At the HSE level, the (100) surface of SrPSe3 (P21/c) (11.5 Å film) (remark: doubtful: it includes the strain energy of another functional's geometry) shows a surface formation energy of 0.2 J m-2.
At the GGA-PBEsol level, the (001) surface of Mo-Co compound MoCo2 (Cmcm) (10.2 Å film) shows a surface formation energy of 3.0 J m-2.